Simulation summary

According to TASK, wolframite-type scandium orthotantalate (P2/c, no. 13) has a median optical excitation energy of 9.068 eV. At the M11 level, Pb5SnS3Te3 (Cm, no. 8) shows a median optical excitation energy of 7.746 eV. According to B3PW91, LiMg2InSe4 (Ama2) has a median optical excitation energy of 7.166 eV. According to HSE06, Mg2SbAs3 (Cmc21) has a median optical excitation energy of 3.969 eV. At the PBE0 level, Zn2MgSe2S (Cm, no. 8) shows a median optical excitation energy of 7.675 eV. At the evGW0@r2SCAN level, W2CuYO8 (P-1, no. 2) shows a median optical excitation energy of 7.963 eV. According to r2SCAN50, Mg3Cd2BeS3Te3 (Cm) has a median optical excitation energy of 8.842 eV. According to HSE06+BSE, AlSc2Ag3O6 (C2/m, no. 12) has a median optical excitation energy of 5.453 eV. At the HSE06+D3(BJ) level, V2SeS3H2 (Pm, no. 6) shows a median optical excitation energy of 4.362 eV. At the SCAN0 level, Mg4ZnSTe3Se (P1) shows a median optical excitation energy of 7.118 eV. According to RS-DDH, CdLiAgSiSe4 (I-4, no. 82) has a median optical excitation energy of 6.310 eV. At the HSE06 level, AgCuSr2Ba2Sb2 (P-4m2, no. 115) shows a median optical excitation energy of 1.183 eV. According to DD-RSH-CAM, MgGa2SnN4 (Pmm2) has a median optical excitation energy of 7.970 eV. According to HSE06, Y4N2STe2 (C2/m, no. 12) has a median optical excitation energy of 5.723 eV. According to N12, sodium tetrathiophosphate (Pmn2_1, no. 31) has a median optical excitation energy of 7.486 eV. According to MGGAC, Ca3TeC3 (P-6m2) has a median optical excitation energy of 5.696 eV.